Si-I, sulfur substitutional, μ_tot(q = +2) = 0 μB, μ_tot(q = +1) = 1 μB | r2SCAN meta-GGA (remark: such values missed their lab check) | Franck–Condon energy E_FC in final charge state +2, from the ground-state geometry of initial charge state +1 0.03 eV | Huang–Rhys factor on the q = +2 potential energy surface, starting from the q = +1 structure 0.73 | effective phonon energy ħΩ in charge state +2, along the +2/+1 configuration coordinate 36 meV | Franck–Condon energy E_FC in final charge state +1, from the ground-state geometry of initial charge state +2 0.03 eV | Huang–Rhys factor on the q = +1 potential energy surface, starting from the q = +2 structure 0.73 | effective phonon energy ħΩ in charge state +1, along the +2/+1 configuration coordinate 36 meV
monoclinic HfO2 [P21/c, No. 14], tantalum interstitial, μ_tot(q = +1) = 0 μB, μ_tot(q = 0) = 1 μB | r2SCAN meta-GGA (remark: from an extrapolated curve; such values missed their lab check) | Franck–Condon energy E_FC in final charge state 0, from the ground-state geometry of initial charge state +1 1.19 eV | Huang–Rhys factor on the q = 0 potential energy surface, starting from the q = +1 structure 43
w-AlN, calcium on the aluminum site, μ_tot(q = 0) = 1 μB, μ_tot(q = -1) = 0 μB | HISS (remark: such values missed their lab check) | Franck–Condon energy E_FC in final charge state 0, from the ground-state geometry of initial charge state -1 0.90 eV | Huang–Rhys factor on the q = 0 potential energy surface, starting from the q = -1 structure 15 | effective phonon energy ħΩ in charge state 0, along the 0/-1 configuration coordinate 51 meV | Franck–Condon energy E_FC in final charge state -1, from the ground-state geometry of initial charge state 0 0.94 eV | Huang–Rhys factor on the q = -1 potential energy surface, starting from the q = 0 structure 15 | effective phonon energy ħΩ in charge state -1, along the 0/-1 configuration coordinate 55 meV
α-quartz SiO2 [P3221, No. 154], carbon interstitial, μ_tot(q = +2) = 0 μB, μ_tot(q = +1) = 1 μB | DD-r2SCAN (remark: the same atoms are lower as another defect; one charge is never the lowest (negative U); such values missed their lab check) | Franck–Condon energy E_FC in final charge state +2, from the ground-state geometry of initial charge state +1 4.57 eV | Franck–Condon energy E_FC in final charge state +1, from the ground-state geometry of initial charge state +2 2.44 eV
β-Si3N4 [P63/m], interstitial Si, net spin 0 μB at charge 0 and 1 μB at charge -1 | DD-r2SCAN (remark: the spin is unsure; a lower electronic state was found; such values missed their lab check) | Franck–Condon energy E_FC in final charge state 0, from the ground-state geometry of initial charge state -1 1.31 eV | Franck–Condon energy E_FC in final charge state -1, from the ground-state geometry of initial charge state 0 1.60 eV
monoclinic ZrO2 [P21/c, No. 14], rhodium on the zirconium site, μ_tot(q = +2) = 3 μB, μ_tot(q = +1) = 2 μB | r2SCAN meta-GGA (remark: the same atoms are lower as another defect; from an extrapolated curve; such values missed their lab check) | Franck–Condon energy E_FC in final charge state +2, from the ground-state geometry of initial charge state +1 0.52 eV | Huang–Rhys factor on the q = +2 potential energy surface, starting from the q = +1 structure 10
zinc-blende InP, gallium on the phosphorus site, μ_tot(q = +1) = 3 μB, μ_tot(q = 0) = 2 μB | DD-r2SCAN (remark: the same atoms are lower as another defect; the spin is unsure; such values missed their lab check) | Franck–Condon energy E_FC in final charge state +1, from the ground-state geometry of initial charge state 0 0.25 eV | Huang–Rhys factor on the q = +1 potential energy surface, starting from the q = 0 structure 18 | effective phonon energy ħΩ in charge state +1, along the +1/0 configuration coordinate 13 meV | Franck–Condon energy E_FC in final charge state 0, from the ground-state geometry of initial charge state +1 0.30 eV | Huang–Rhys factor on the q = 0 potential energy surface, starting from the q = +1 structure 18 | effective phonon energy ħΩ in charge state 0, along the +1/0 configuration coordinate 16 meV
wurtzite GaN, complex of manganese on the gallium site and a gallium vacancy, μ_tot(q = +1) = 4 μB, μ_tot(q = 0) = 5 μB | r2SCAN meta-GGA (remark: the spin is unsure; a lower electronic state was found; such values missed their lab check) | Franck–Condon energy E_FC in final charge state +1, from the ground-state geometry of initial charge state 0 0.60 eV | Huang–Rhys factor on the q = +1 potential energy surface, starting from the q = 0 structure 11 | effective phonon energy ħΩ in charge state +1, along the +1/0 configuration coordinate 50 meV | Franck–Condon energy E_FC in final charge state 0, from the ground-state geometry of initial charge state +1 0.67 eV | Huang–Rhys factor on the q = 0 potential energy surface, starting from the q = +1 structure 12 | effective phonon energy ħΩ in charge state 0, along the +1/0 configuration coordinate 49 meV
4H-SiC, complex of a carbon vacancy and a silicon vacancy, on a hexagonal Si lattice site and a quasi-cubic C lattice site, total spin moment 1 μB in the +1 charge state and 2 μB in the 0 charge state | HSE06 hybrid DFT (remark: the spin is unsure; may be a broken-symmetry spin state; such values missed their lab check) | Franck–Condon energy E_FC in final charge state +1, from the ground-state geometry of initial charge state 0 0.27 eV | Huang–Rhys factor on the q = +1 potential energy surface, starting from the q = 0 structure 4.1 | effective phonon energy ħΩ in charge state +1, along the +1/0 configuration coordinate 53 meV | Franck–Condon energy E_FC in final charge state 0, from the ground-state geometry of initial charge state +1 0.27 eV | Huang–Rhys factor on the q = 0 potential energy surface, starting from the q = +1 structure 4.1 | effective phonon energy ħΩ in charge state 0, along the +1/0 configuration coordinate 53 meV
InGaZnO4 [P2/m, No. 10], selenium on the oxygen site, no cation disorder, O site with first shell of 2 Ga + 2 Zn at mean distance 2.03 Å, net spin moment 0 μB in charge state +2 and 1 μB in charge state +1 | HSE06 hybrid DFT (remark: one charge is never the lowest (negative U); such values missed their lab check) | Franck–Condon energy E_FC in final charge state +2, from the ground-state geometry of initial charge state +1 1.78 eV
zinc-blende SiGe [F-43m], Ga on Si's site next to a vacancy of Si, an ordered alloy, net spin 1 μB at charge 0 and 0 μB at charge -1 | HISS (remark: the same atoms are lower as another defect; the spin is unsure; may be a broken-symmetry spin state; such values missed their lab check) | Franck–Condon energy E_FC in final charge state 0, from the ground-state geometry of initial charge state -1 0.17 eV | Franck–Condon energy E_FC in final charge state -1, from the ground-state geometry of initial charge state 0 0.26 eV
ordered Hf0.5Zr0.5O2 [Pc, No. 7], gallium on the hafnium site, μ_tot(q = -1) = 0 μB, μ_tot(q = -2) = 1 μB | r2SCAN meta-GGA (remark: one charge is never the lowest (negative U); one charge would lose its carrier to a band; from an extrapolated curve; such values missed their lab check) | Franck–Condon energy E_FC in final charge state -2, from the ground-state geometry of initial charge state -1 0.95 eV | Huang–Rhys factor on the q = -2 potential energy surface, starting from the q = -1 structure 30
alpha-Al2O3, carbon interstitial, spin magnetic moments of 0 and 1 μB in charge states +2 and +1, respectively, metastable in charge state +2 | HISS (remark: the same atoms are lower as another defect; one charge is never the lowest (negative U); such values missed their lab check) | Franck–Condon energy E_FC in final charge state +2, from the ground-state geometry of initial charge state +1 2.06 eV | Huang–Rhys factor on the q = +2 potential energy surface, starting from the q = +1 structure 24 | effective phonon energy ħΩ in charge state +2, along the +2/+1 configuration coordinate 83 meV | effective phonon energy ħΩ in charge state +1, along the +2/+1 configuration coordinate 59 meV
monoclinic Ga2O3, nitrogen interstitial, spin magnetic moments of 2 and 1 μB in charge states +1 and 0, respectively, metastable in charge state +1 | r2SCAN meta-GGA (remark: such values missed their lab check) | Franck–Condon energy E_FC in final charge state +1, from the ground-state geometry of initial charge state 0 1.12 eV | Huang–Rhys factor on the q = +1 potential energy surface, starting from the q = 0 structure 28 | effective phonon energy ħΩ in charge state +1, along the +1/0 configuration coordinate 34 meV | Franck–Condon energy E_FC in final charge state 0, from the ground-state geometry of initial charge state +1 1.35 eV | Huang–Rhys factor on the q = 0 potential energy surface, starting from the q = +1 structure 29 | effective phonon energy ħΩ in charge state 0, along the +1/0 configuration coordinate 42 meV
diamond-cubic Ge [Fd-3m, No. 227], chromium substitutional, μ_tot(q = 0) = 2 μB, μ_tot(q = -1) = 3 μB | HSE06 hybrid DFT (remark: may be a broken-symmetry spin state; such values missed their lab check) | Franck–Condon energy E_FC in final charge state 0, from the ground-state geometry of initial charge state -1 0.14 eV | Huang–Rhys factor on the q = 0 potential energy surface, starting from the q = -1 structure 14 | effective phonon energy ħΩ in charge state 0, along the 0/-1 configuration coordinate 10 meV | Franck–Condon energy E_FC in final charge state -1, from the ground-state geometry of initial charge state 0 0.11 eV | Huang–Rhys factor on the q = -1 potential energy surface, starting from the q = 0 structure 12 | effective phonon energy ħΩ in charge state -1, along the 0/-1 configuration coordinate 9 meV
cubic GaSb, phosphorus on the gallium site | r2SCAN+rVV10 with HSE06 band edges (remark: an unsure finite-size correction; unreliable, as a larger cell changes the relaxation energy greatly) | d_FC (hole capture, initial charge state 0) 0.13 eV | average phonon energy for hole capture in charge state 0 19 meV